First-principles data

Compound; Symmetry; System; Theory; Remark; Result
cadmium mercury zinc telluride Cd2Hg2ZnTe5; Imm2, #44; -; DFT (PBEsol); -; V/N 33 A^3/atom
Cd5S2SeTe2; I-4m2, #119; [001] axis strained uniaxially by +2.4%; HSE06+D3(BJ); -; calculated minimum direct band gap 1.146 eV
PbSnSSe; P4/mmm; -1% uniaxial strain along [110]; LAK; doubtful: so small a gap may close between the k-points; calculated band gap E_g 0.1 eV
AsFeS; P21/c, #14; (100) plane strained biaxially by +2%; DFT (PBEsol); doubtful; "orientationally averaged effective hole mass (harmonic average) 1.773 m_0; strain-induced change in total energy 13.94 meV per atom"